1. PtS (platinum(II) sulfide) (P42/mmc, no. 131), applied [110]–[001] shear of +2.25%: BEEF-vdW computed lowest direct band-gap energy E_dir 0.303 eV [measured: unstrained PtS (P42/mmc): band gap = 0.64 eV (thermal gap)]
2. YZnNiGe2 (I-4m2, no. 119): HSE06 computed E_gap 0.0 eV